First-principles data

The reaction [C4H9O3P]H* + HfCl4 → [C4H9O3P]HfCl3* + HCl at a full inhibitor layer of butylphosphonic acid (bound by BuPO3H2 + H* → PC4H10O3* + H2; 5.1 per nm²), less one molecule per cell, on H/Si(100)-(2×1) at one H per dimer atom (simulation cell cross-section 1.18 nm²) was studied in optB88-vdW//r2SCAN+rVV10 (remark: not checked against measurements), where its reaction energy including product desorption, relative to the separated reactants equals 0.29 eV.
HfCl4 adsorbed on β-Si3N4(0001) functionalized with Si-H (6.0 nm⁻²) and NH (6.0 nm⁻²) (simulation cell cross-section 1.50 nm²) was studied in ωB97M-V//r2SCAN+rVV10 (remark: not checked against measurements), where its non-dissociative adsorption energy (negative if bound) equals -0.74 eV.
the gas-phase dissociative ionization e⁻ + AsHPh → AsH + Ph⁺ + 2 e⁻ was studied in ωB97M-V//ωB97X-D3(BJ) (remark: not checked against measurements), where its thermodynamic threshold energy at 0 K equals 11.18 eV.
Within r2SCAN+SOC + Boltzmann transport with a constant relaxation time, the Mg-Cu-In compound MgCu4In in F-43m (r2SCAN-relaxed structure) (remark: the same calculation in r2SCAN missed its lab check on Hall coefficients for a constant mean free path; the mean Hall coefficient's sign depends on the scattering that is assumed) is found to have an ordinary low-field Hall coefficient RH at 295 K (negative for electrons) of -0.270 ×10⁻¹⁰ m³/C.
Within LAK on r2SCAN geometries, a Ga atom (neighbours O at 1.87, 1.90, 1.96, 1.96 and 2.02 Å; nearest metal In at 2.95 Å; 4.26 Å from the defect) at interstitial H (charge 0; as H on metal; nearest metals Zn at 1.8 Å, Ga at 2.7 Å, Zn at 2.8 Å, Ga at 3.1 Å and Ga at 3.2 Å) in amorphous InGaZnO4 generated with a cooling rate of 3 K/ps (remark: a learned potential made the glass; the isotropic part lacks core polarization; this form is never the stable one in HSE06) is found to have an isotropic component of the ⁶⁹Ga hyperfine coupling tensor of 4.9 MHz, a smallest-magnitude principal value of the ⁶⁹Ga hyperfine tensor of 2.4 MHz, an intermediate-magnitude ⁶⁹Ga A-tensor principal component of 2.5 MHz and a ⁶⁹Ga hyperfine coupling Azz (largest-magnitude principal value) of 9.9 MHz.
Within transition-state theory on r2SCAN+rVV10, a single Ru adatom on the Mo(110) surface whose outermost layer is one-quarter Cu (remark: not checked against measurements; the added element's arrangement is assumed; the prefactor is assumed, and may be tenfold off) is found to have a rate constant kex(25 °C) per path for exchange with a surface atom of 2.5e-06 s⁻¹, a rate constant kex(100 °C) per path for exchange with a surface atom of 0.0096 s⁻¹, a rate constant kex(250 °C) per path for exchange with a surface atom of 120 s⁻¹ and a rate constant kex(400 °C) per path for exchange with a surface atom of 22000 s⁻¹.
a pair of neutral F and Zn atoms in vacuum (for the lowest-energy unrestricted determinant found) was studied in scalar-relativistic r2SCAN, where its spin-squared expectation value ⟨S²⟩ at 0.15 Å equals 0.75, its spin-squared expectation value ⟨S²⟩ at 0.2 Å equals 0.75, its spin-squared expectation value ⟨S²⟩ at 0.25 Å equals 0.75, its spin-squared expectation value ⟨S²⟩ at 0.3 Å equals 0.76, its spin-squared expectation value ⟨S²⟩ at 0.35 Å equals 0.76 and its spin-squared expectation value ⟨S²⟩ at 0.4 Å equals 0.75.
Within r²SCAN, interstitial F at the Σ7 (321)[-111] symmetric tilt grain boundary in CsCl-type NiAl (one solute atom per 0.92 nm²) (remark: not checked against measurements) is found to have a Rice-Wang change in work of separation per solute atom, solute at its most stable site on either fracture surface (negative if embrittling) of -2.68 eV, a work of separation with solute minus that without, per area (solute at the most stable site of either fracture surface) of -0.47 J m-2 and an energy to transfer the solute from an interstitial site in bulk NiAl to its most stable site on either fracture surface of -4.56 eV.
Within HSE06, o-ZrO2:Si (Pca2₁, 12.5% of cations) with the dopants filling successive neighbouring cation planes stacked along [100] (unstrained Zr28Si4O64 supercell) (remark: not checked against measurements) is found to have a unit-cell dimension a of 5.205 Å, a b-axis length of 5.012 Å and a cell parameter c of 5.058 Å.
gaseous Nb(NH2)3⁻ (quartet, anion of: triamidoniobium) was studied in B2GP-PLYP-D3(BJ)//ωB97X-D3(BJ) (remark: a ground state's spin is unsure), where its electronic energy of the doublet relative to the quartet equals 0.07 eV.
polar orthorhombic Hf0.5Zr0.5O2 (S.G. 29, Pca21), 1.56% O site vacancies, uncompensated ((001)-oriented film at 0% biaxial strain, single Hf16Zr16O63 special quasirandom structure) was studied in r²SCAN (remark: not checked against measurements), where its unit-cell dimension a equals 5.264 Å, its b-axis length equals 5.052 Å and its cell parameter c equals 5.070 Å.
Within r2SCAN+rVV10, an AbC BcA-stacked parallel PtS2-on-HfS2 heterobilayer (stacking written from the bottom layer up, anion sites capitalized, lattice mismatch fully accommodated by strain) (remark: not checked against measurements) is found to have a valence band edge Ev relative to the upper vacuum level (at fractional position 0.27 along the line from Γ to K) of -6.537 eV, a VBM weight on layer 1 from the bottom of 19 %, a VBM weight on layer 2 from the bottom of 81 %, a CBM at M vs. vacuum (top surface) of -5.217 eV, a contribution of layer 1 from the bottom to the conduction band minimum of 99 % and a contribution of layer 2 from the bottom to the conduction band minimum of 1 %.